Calculated properties

crystal & system & functional & remark & result \\
\hline
amorphous indium gallium oxide with an atomic In:Ga ratio of 3:1 & O atom (bonded to 2 In and 1 Ga; to 3 In and 1 Ga without the defect; 1.68 Å from the defect) at interstitial H (charge +1; as a hydroxyl; nearest metals In at 2.5 Å, In at 2.7 Å, In at 2.7 Å, In at 2.9 Å and In at 3.0 Å) & HSE06 on r2SCAN geometries & such values missed their lab check; a learned potential made the glass; includes a lasting rearrangement of the glass & ¹⁷O quadrupole coupling constant (C_Q) 3.16 MHz \\
amorphous In-Ga-Zn-O (In:Ga:Zn = 10:1:1) & O atom (bonded to 4 In; 2.63 Å from the defect) at interstitial H (charge -1; as H on metal; nearest metals In at 1.9 Å, In at 2.2 Å, In at 2.6 Å, In at 3.2 Å and In at 3.3 Å) & LAK on r2SCAN geometries & such values missed their lab check; a learned potential made the glass; usually not the lowest form at this charge & ¹⁷O quadrupole coupling constant (C_Q) -2.83 MHz \\
amorphous In-Ga-Zn oxide (In:Ga:Zn = 1:1:4) & O atom (bonded to 2 Ga and 1 Zn; 2.77 Å from the defect) at an O vacancy holding two H (charge +2; as one H on metal and a hydroxyl; the missing O was bonded to 1 Ga and 2 Zn; nearest metals Ga at 1.8 Å, Zn at 1.9 Å, Zn at 2.9 Å, Ga at 3.3 Å and Zn at 3.4 Å) & HSE06 on r2SCAN geometries & such values missed their lab check; a learned potential made the glass & ¹⁷O quadrupole coupling constant (C_Q) 5.25 MHz \\
InGaZnO₄ quenched into the amorphous state at 270 K ps⁻¹ & O atom (bonded to 1 Ga and 3 Zn at 1.92 to 2.31 Å), no defects, quench #8 & r2SCAN & such values missed their lab check; a learned potential made the glass & ¹⁷O quadrupole coupling constant (C_Q) -2.91 MHz; EFG asymmetry parameter η 0.86 \\